First-principles data

Task: estimate the HSE06 result for TlLaO2 (space group P63/mmc, #194).
Answer: V/N 19.3 A^3/atom

Q: What does PBE give for Be5Al3B4 (space group P-4m2, #115)?
A: The V/N is 9.7 A^3/atom.

Q: What does r2SCAN give for NaLaMgSb2 (space group P21/m, #11)?
A: The V/N is 31.0 A^3/atom.

Q: What does r2SCAN give for YbBe2P2 (space group P-3m1, #164) (NSP calculation)?
A: The V/N is 15.5 A^3/atom.

Q: What does r2SCAN give for Hf4CdIn2 (space group Cmmm)?
A: The V/N is 21.3 A^3/atom.

Q: What does r2SCAN give for TiVNi2Si2 (space group P21/m, #11)?
A: The V/N is 12.5 A^3/atom.

Task: estimate the r2SCAN result for Co3RuS8 (space group R-3, #148).
Answer: V/N 14.3 A^3/atom

Q: What does r2SCAN give for Sm2CoCrO6 (space group P21/c, #14)?
A: The V/N is 10.9 A^3/atom.

Q: What does r2SCAN give for Mg4AlSbTe4 (space group P3m1, #156)?
A: The V/N is 32.8 A^3/atom.

Task: estimate the r2SCAN+U result for NaLa3Fe2O9 (space group P3c1, #158).
Answer: V/N 12.3 A^3/atom

Q: What does r2SCAN give for Mn2VO4 (space group P-1, #2)?
A: The V/N is 10.9 A^3/atom.

Q: What does r2SCAN give for LaMnB4C (space group Cmmm, #65)?
A: The V/N is 10.8 A^3/atom.

Task: estimate the r2SCAN result for NpRu2Al (space group Fm-3m, #225).
Answer: V/N 16.4 A^3/atom

Q: What does PBE give for Y2Pt2Sn (space group P4/mbm, #127)?
A: The V/N is 22.3 A^3/atom.

Task: estimate the r2SCAN result for BaZnS2 (space group P3121, #152).
Answer: V/N 27.1 A^3/atom

Q: What does r2SCAN give for Cu(AsF6)F (space group Imma)?
A: The V/N is 14.0 A^3/atom.

Q: What does r2SCAN+U give for MnVO(PO4) (space group P-1, #2)?
A: The V/N is 11.4 A^3/atom.

Task: estimate the PBE result for Hf3Ni2Sn3 (space group Amm2, #38).
Answer: V/N 20.0 A^3/atom

Task: estimate the PBE result for CsLaS2 (space group R-3m, #166).
Answer: V/N 33.1 A^3/atom

Task: estimate the r2SCAN result for Hf3Pb2C2 (space group R-3m, #166).
Answer: V/N 19.0 A^3/atom

Task: estimate the r2SCAN result for Fe4GeN5 (space group P1).
Answer: V/N 11.2 A^3/atom

Q: What does r2SCAN give for LuCoAl2 (space group Cmcm, #63)?
A: The V/N is 16.7 A^3/atom.

Task: estimate the r2SCAN result for LiMnCo4Si2 (space group I41/amd, #141).
Answer: V/N 10.4 A^3/atom

Task: estimate the r2SCAN result for Zr2NbMo (space group Cmmm, #65) (NSP calculation).
Answer: V/N 19.4 A^3/atom